Q: What does hybrid DFT (HSE06) give for As on Al's site near the interface of Al2O3 on cation-terminated In0.5Ga0.5As(001) (1.5 Å into the amorphous Al2O3 from interface 1, the upper cation-terminated (001) face of In0.5Ga0.5As against Al2O3, at a site bonded to 4 O) (remark: one site in one model; one charge is only metastable; not converged with the cell's size; this method missed its lab check)?
A: The thermodynamic charge-state transition energy (0/-1) from the valence band top of In0.5Ga0.5As is 1.54 eV, the trap depth below the In0.5Ga0.5As conduction band edge, 0/-1 transition is -1.02 eV, the ε(0/-1) − E_VBM, a-Al2O3 is 3.84 eV and the trap depth below the conduction band of amorphous Al2O3, 0/-1 transition is 1.60 eV.